Computed values

At the ωB97M-V/SMD//B3LYP-D4 level, the aqueous cleavage of the Si-O bond of Si(OH)3-OB(OH)3⁻ (a cluster model of borosilicate glass) by H3PO4 with H3O⁺ (3 additional explicit water molecules, 1 M preassociated etchant, associative pathway) (remark: this method missed its lab check; the change with temperature is unreliable) shows a Gibbs energy barrier at 80 °C (largest rise from the reactants or any minimum reached first) of 57.8 kJ/mol, a log10 of the Eyring rate per bond in s⁻¹ (80 °C, 1 mol/L of preassociated etchant) of 4.3, a Gibbs energy barrier at 160 °C (largest rise from the reactants or any minimum reached first) of 60.0 kJ/mol and a log10 of the Eyring rate per bond in s⁻¹ (160 °C, 1 mol/L of preassociated etchant) of 5.7.
According to ωB97M-V/SMD//B3LYP-D4, the aqueous cleavage of the Si-O bond of Si(CH3)2F-OSiH3 (a cluster model of a low-k organosilicate) by water (helped by H3PO4) (3 further explicit waters, etchant at 1 mol/L, associative path) (remark: this method missed its lab check; the change with temperature is unreliable) has a Gibbs energy barrier at 80 °C (largest rise from the reactants or any minimum reached first) of 102.1 kJ/mol, a log10 of the Eyring rate per bond in s⁻¹ (80 °C, 1 mol/L of etchant) of -2.2, a Gibbs energy barrier at 160 °C (largest rise from the reactants or any minimum reached first) of 118.7 kJ/mol and a log10 of the Eyring rate per bond in s⁻¹ (160 °C, 1 mol/L of etchant) of -1.4.